Simulation summary

Formula & Symmetry & System & Method & Result \\
\hline
Cu & Fm-3m & pair of N atoms occupying interstitial sites, 108 atoms in the defect-free supercell & r²SCAN & N–N separation in the most stable configuration found 3.71 angstrom \\
reactant complex (RC) of the oxidative addition CuCl(g) + N2H4(g) → Cu(NH2)2Cl(g) & - & 2S+1 = 1 & ωB97X-D3(BJ) & length of the N-N bond cleaved in the reaction 1.43 angstrom; Mayer bond index of the scissile N–N bond 1.06; copper–nitrogen distance of the shorter bond formed during the reaction 1.96 angstrom; Cu–N bond order (Mayer) for the shorter of the bonds formed in the reaction 0.53; bond distance d_Cu–N of the longer bond created by the reaction 2.86 angstrom; Mayer BO of the longer Cu-N bond created by the reaction 0.00 \\